Computed values

| Crystal | Space group | Method | Result |
|---|---|---|---|
| TlMgAlCl6 | P312, no. 149 | r²SCAN+rVV10 | effective mass of electrons in the (001) plane 1.6 m₀; effective mass of electrons along the crystallographic c axis 0.87 m₀ |
| Li(XeF2)3(AsF6) | P21 | r²SCAN+rVV10 | effective electron mass at 20° to the [10−1] direction 2.0 m₀; effective electron mass at 20° to the [101] direction 2.6 m₀; electron effective mass me* along the b direction 24 m₀ |
| CaOBr2 | Cm, no. 8 | r2SCAN | effective electron mass at 20° to the [101] direction 0.29 m₀; electron effective mass me* along the b direction 1.6 m₀; effective electron mass at 21° to the [10−1] direction 6.2 m₀ |
| LaSbO4 | P21/c, no. 14 | r2SCAN | electron effective mass me* along the b direction 0.53 m₀; effective mass of electrons at an angle of 5° to the normal of the ab plane 0.58 m₀; effective mass of electrons at an angle of 5° to the crystallographic a axis 1.1 m₀ |
| Cs2RaAm2O7 | I4/mmm, no. 139 | r2SCAN | effective mass of electrons in the (001) plane 2.6 m₀ |
| K3Sr2TaO6 | C2/m, no. 12 | r2SCAN | effective mass of electrons at an angle of 13° to the normal of the ab plane 0.47 m₀; effective mass of electrons at an angle of 13° to the crystallographic a axis 0.65 m₀; electron effective mass me* along the b direction 0.70 m₀ |
| BaNiRu2O8 | C2/m, no. 12 | r²SCAN+U | electron effective mass me* along the b direction 2.1 m₀; me*[100] 3.6 m₀ |
| BeCr2O4 | Pnma | r²SCAN+U | effective mass of electrons along the crystallographic c axis 2.1 m₀; electron effective mass me* along the b direction 3.3 m₀ |
| C32H30O8S2 | P-1, no. 2 | r²SCAN+rVV10 | me*[100] 1.4 m₀; me* at 4° from b 41 m₀ |
| Sn2SF2 | C2/m, no. 12 | r²SCAN+rVV10 | electron effective mass me* along the b direction 0.37 m₀; effective mass of electrons at an angle of 5° to the normal of the (100) plane 0.50 m₀; electron mass 5° off the c-axis 1.2 m₀ |
| CaY2Te2Se2 | P2/m | r²SCAN+rVV10 | electron effective mass me* along the b direction 0.33 m₀; effective electron mass at 6° to the [101] direction 0.34 m₀; effective electron mass at 6° to the [10−1] direction 0.65 m₀ |
| C4H6CuN3 | I-42d, no. 122 | r²SCAN+rVV10 | effective mass of electrons in the (001) plane 4.8 m₀; effective mass of electrons along the crystallographic c axis 1.6 m₀ |
| NaBa3Sm3Si6O20 | Ama2, no. 40 | r2SCAN | electron effective mass me* along the b direction 0.51 m₀; effective mass of electrons along the crystallographic c axis 0.51 m₀; me*[100] 0.53 m₀ |
| Ra2Cu(PO4)2 | C2/m, no. 12 | r2SCAN | electron effective mass me* along the b direction 7.3 m₀; effective mass of electrons at an angle of 5° to the crystallographic a axis 40 m₀ |
| Sr2Pb | Pnma, no. 62 | r2SCAN | me*[100] 0.082 m₀; electron effective mass me* along the b direction 0.10 m₀; effective mass of electrons along the crystallographic c axis 0.14 m₀ |
| K2NaYCl6 | P21/c, no. 14 | r²SCAN+rVV10 | electron effective mass me* along the b direction 9.0 m₀; effective mass of electrons at an angle of 14° to the normal of the ab plane 15 m₀; effective mass of electrons at an angle of 14° to the crystallographic a axis 26 m₀ |